Computed values

[PBEsol] CdZnNb2S7 (space group C2), +1.5% biaxial strain in the (001) plane, other dimensions held (remark: doubtful): average electron effective mass = 1.24 m0
[PBE] Ta₂YLuO₈ (space group P2): average electron effective mass = 2.09 m0